Simulation summary

Ti3GeC [Cmcm], (110) surface, 6.0 Å film / SevenNet-l3i5 (machine-learned potential) / γ_surf: 2.0 J/m2
BaPd2Ge(11-20) slab [P63/mmc], 10.9 Å film / vdW-DF3-opt1 (remark: doubtful: it includes the strain energy of another functional's geometry) / γ_surf: 1.0 J/m2
DyNiIn2(001) slab [Cmcm], 7.4 Å film / DFT (PBEsol) / γ_surf: 1.3 J/m2
Sb4Te3(11-20) slab [R-3m], 4.3 Å film / HSE06 hybrid DFT (remark: doubtful: it includes the strain energy of another functional's geometry) / γ_surf: 0.3 J/m2
HfTiNbN3(11-20) slab [P3m1], 6.2 Å film / BLYP (remark: doubtful: it includes the strain energy of another functional's geometry) / γ_surf: 2.0 J/m2
La3Te2S(11-20) slab [P-3m1], 8.6 Å film / SevenNet-0 (machine-learned potential) / γ_surf: 0.5 J/m2
PdTe5(100) slab [P2/m], 15.3 Å film / r2SCAN meta-GGA / γ_surf: 0.3 J/m2
In5PAs4(100) slab [I4/mmm], 6.0 Å film / WC (remark: doubtful: it includes the strain energy of another functional's geometry) / γ_surf: 0.8 J/m2